Simulation summary

1. 4H-silicon carbide (P63mc, No. 186), S_C–O_i, polytype 4H, total charge Q = 0, local symmetry Cs: RPBE at r²SCAN's lattice (remark: the structure may be metastable in r2SCAN) mean distance from O to 3 Si neighbours (for the defect's O) 1.757 Å